Calculated properties

1. gas-phase dissociation MnCp(CO)(PH3) → MnCp(PH3) + CO: B2GP-PLYP-D3(BJ)//ωB97X-D3(BJ) (remark: not checked against measurements; a ground state's spin is unsure; spin-contaminated) dissociation energy at 0 K 1.38 eV